[one-shot HSE06 on r²SCAN+rVV10 orbitals and geometries] slab model of the orthorhombic Pbcn ZrO₂ (100) surface (free-standing, 6 cation layers), hkl for a 5.0 × 5.6 × 5.2 Å cell, adsorbate-free, in-plane cell optimized, areas quoted as cleaved (remark: not checked against measurements; the Pbcn crystal isn't quite a minimum; the film left that phase as it relaxed, and what it became depends on the search): surface excess energy per unit area relative to the parent crystal, averaged over both sides = 1.178 J/m^2, relative energy ΔE referenced to monoclinic P21/c bulk = 465.2 meV per cation
[LDA on r²SCAN+rVV10 geometries] a free-standing (001) film of 2 cation layers cut from α-PbO2-type (Pbcn) TiO2, indexed on a 4.5 × 5.5 × 4.9 Å cell, bare (remark: not checked against measurements; the film left that phase as it relaxed, and what it became depends on the search): surface excess energy per unit area relative to the parent crystal, averaged over both sides = 1.054 J/m^2